Q: What does DFT-PBEsol give for β-HgS?
A: The unit-cell edge length a is 5.883 Å, the ρ is 7.588 g/cc, the ⟨dNN⟩ is 2.548 Å and the mean interatomic distance between sulfur and its 4 nearest neighbouring atoms is 2.548 Å.
In experiments on it, a = 5.851 Å (β, single crystal) and the density is 7800 kg/m³ (metacinnabar).

Task: estimate the DFT-PBEsol result for ordered ZnS0.5Se0.5 (P3m1).
Answer: theoretical bandgap 1.48 eV

Task: estimate the DFT (r2SCAN) result for the Te_I defect in F4IK (Fmmm) (1 out of 4).
Answer: net magnetic moment of the simulation cell (spin only) 1 μB and largest on-site spin moment 0.491 μB

Q: What does MACE-MPA-0 (machine-learned potential) give for ordered Zn0.25Cd0.75S0.25Se0.25Te0.5 (Pmm2)?
A: The volume per atom is 30.5 Å^3/atom.

Task: estimate the DFT-PBE result for CoIr (P4/mmm).
Answer: average DOS within approximately ±0.4 eV of the Fermi level 1.394 states/eV per atom, spin polarization near EF -7.09 % and largest on-site spin moment 1.135 μB

Task: estimate the DFT-PBEsol result for the (010) surface plane of Cu2Pt (P2_1/m) (film 5.4 angstroms in thickness).
Answer: average DOS within approximately ±0.2 eV of the Fermi level 0.499 states/eV per atom

Q: What does r²SCAN+rVV10 give for Ba4Cl5F3 (Pm) (remark: doubtful)?
A: The harmonic average of the effective mass of holes over crystal directions is 2.874 m_e.

Task: estimate the DFT-PBEsol result for a neutral Hf-on-Zr antisite in a sheet of HfZrSe4 (24-atom cell).
Answer: electron affinity (EA) 5.10 eV

Q: What does PET-OMat-S (machine-learned potential) give for the neutral Vac_S defect in ordered Ta0.5Nb0.5S0.5Se1.5 (P3m1) (24-atom simulation cell, with respect to the elemental phases) (remark: doubtful: it includes the strain energy of another functional's geometry)?
A: The energy of formation is 2.75 eV.

Q: What does DFT-PBE give for GaN6Sc4Y (P2/m)?
A: The theoretical widest band gap in the vicinity of the Fermi level is 0.335 eV and the theoretical energy gap between occupied and unoccupied states is 0.335 eV.

Q: What does PW91 give for the (100) surface of Cd2Al5 (I4/mmm) (5.9 Å film)?
A: The electron work function is 3.75 eV.

Task: estimate the PET-OMat-S (machine-learned potential) result for ordered Na0.75Li0.25Cl (P-43m).
Answer: heat of formation -1.90 eV atom⁻¹

Q: What does HSE06@PBE give for the (001) surface plane of MgO (film 10.5 angstroms in thickness)?
A: The theoretical bandgap is 5.21 eV.
In experiments on bulk MgO (Fm-3m), the band gap is 7.6 eV.

Q: What does DFT (LDA) give for the neutral Vac_Nb defect in NbS4W (P-6m2) (24-atom simulation cell, with respect to the elemental phases) (remark: doubtful: it includes the strain energy of another functional's geometry)?
A: The energy of formation is 5.86 eV.

Q: What does DFT-PBE give for the (100) surface of PdNi2 (Immm) (6.6 Å film)?
A: The electron work function is 4.54 eV.

Task: estimate the hybrid DFT (HSE06) result for a 2D slab of BiGeSbTe4 (R3m) (2-layer slab).
Answer: theoretical lowest direct bandgap 0.779 eV
As measured, bulk BiGeSbTe4 (trigonal, R-3m) has a band gap of 0.2 eV.

Task: estimate the DFT-PBEsol result for HgINa2S (P4/mmm) (remark: doubtful).
Answer: average DOS within approximately ±0.4 eV of the Fermi level 0.068 states/eV per atom

Task: estimate the optB88-vdW result for a neutral Y-on-La antisite in LaYAl2O6 (R32) (40-atom cell, from the pure elements) (remark: doubtful: it includes the strain energy of another functional's geometry).
Answer: energy of formation -0.39 eV

Task: estimate the DFT (r2SCAN) result for the neutral Te_Sn defect in SnTe4Zr (P2/m) (24-atom simulation cell).
Answer: average DOS within approximately ±0.4 eV of the Fermi level 0.411 states/eV per atom

Task: estimate the SCAN result for N3TaW2 (Pm).
Answer: average DOS within approximately ±0.4 eV of the Fermi level 0.450 states/eV per atom

Task: estimate the SevenNet-0 (machine-learned potential) result for a neutral Rb interstitial in Rb2Ca2AsSb (P4mm) (under +1.5% of biaxial strain in the (001) plane, 24-atom cell, from the pure elements).
Answer: energy of formation 0.40 eV

Q: What does DFT-PBEsol give for the (110) surface plane of Ir2MgSi (Fm-3m) (film 8.4 angstroms in thickness)?
A: The surface energy per unit area is 1.58 J m⁻².

Q: What does DFT-PBEsol give for the (100) surface plane of CGeSi2 (Pmn2_1) (film 6.8 angstroms in thickness)?
A: The electron affinity (EA) is 4.56 eV.

Task: estimate the optB86b-vdW result for Al substituting for Sc in Sc2InN3 (Immm) (1 in 10) (remark: doubtful: it includes the strain energy of another functional's geometry).
Answer: ΔE_sub 2.14 eV

Task: estimate the DFT-PBE result for the (100) surface of NaAg4Br5 (C2/m) (17.9 Å film).
Answer: electron affinity (EA) 5.31 eV

Q: What does rSCAN give for GaInO3 (R3c) (remark: doubtful: it includes the strain energy of another functional's geometry)?
A: The heat of formation is -1.94 eV atom⁻¹.

Task: estimate the DFT-PBE result for the (0001) surface of TiGe (P63/mmc) (10.1 Å film).
Answer: surface energy per unit area 1.20 J m⁻²

Q: What does DFT-PBE give for a (100)-oriented film of ordered Ta0.8Nb0.2C (t_film ≈ 9 Å, surface ∥ parent {211}_cubic, outermost Ta → W)?
A: The electron work function is 4.75 eV.

Q: What does DFT (r2SCAN) give for the (001) surface plane of Pt2Mo-type Ni2V (film 3.8 angstroms in thickness)?
A: The electron work function is 5.00 eV.

Task: estimate the DFT-PBEsol result for the (010) surface plane of mohite (Cu2S3Sn) (film 5.7 angstroms in thickness) (remark: doubtful).
Answer: electron work function 4.92 eV

Q: What does DFT-PBEsol give for the (010) surface plane of CoSe4V2 (C2/m) (film 5.0 angstroms in thickness)?
A: The theoretical bandgap is 0.00 eV.

Task: estimate the DFT (r2SCAN) result for MoNiP2 (P6_3/mmc).
Answer: average DOS within approximately ±0.4 eV of the Fermi level 0.293 states/eV per atom